Calculated properties

| Crystal | Space group | Case | Method | Remark | Result |
|---|---|---|---|---|---|
| monoclinic Hf0.5Zr0.5O2, space group P21/c, doped with ytterbium (6.25% of cation sites) and containing 1.56% compensating oxygen vacancies | - | stress-free, one quasi-random Hf15Zr15Yb2O63 cell | HSE06 hybrid DFT | - | mean static relative permittivity at constant strain 18.0; lowest principal static κ at fixed strain 15.3; intermediate principal clamped static permittivity ε^S 18.6; maximum principal value of the clamped static dielectric tensor (constant strain) 19.9 |
| the reaction Rh(cod)* → Rh(cyclo[CCH2CH2CHCHCH2CH2CH])* + H* on Rh(211) | - | cod: 1,5-cyclooctadiene | harmonic transition-state theory on rev-vdW-DF2 | this method missed its lab check on barriers | log10(kf/s⁻¹) at 200 °C 11.5; log10(kf/s⁻¹) at 300 °C 11.7; log10(kf/s⁻¹) at 400 °C 11.9; log10 of the backward rate constant in site⁻¹ s⁻¹ at 300 °C and unit coverages 9.1 |
| dried a-SiO2 with strained, exposed Si atoms and 1.4 free OH groups per nm² | - | N atom (in C3H8N; bonded to 2 C, and to Si of the surface; accepting an H bond from O) of reacted Hf(NEtMe)4 (split into C6H16HfN2 (on O and Si) and 2 × C3H8N (on Si)), coverage 0.69 per nm² | r²SCAN on r²SCAN+rVV10 geometries | one small patch, and a learned potential made the glass; the surface is metastable, as it has a lower form; other products may be lower | Bader charge on N in the ground state -1.51 e; QTAIM charge of N in the presence of the core hole, including the hole's charge -1.32 e; adsorbate Bader electron gain in the core-hole state (overstates charge transfer) 0.17 |
| Al3Ni | Pnma | anti-site disordering, long-range order parameter 0.75, where 1 is ordered and 0 random | LDA on PBEsol geometries | - | Fermi-level DOS per atom 0.33 states/(eV atom); ΔE per atom with respect to the ideal crystal 0.115 eV atom⁻¹ |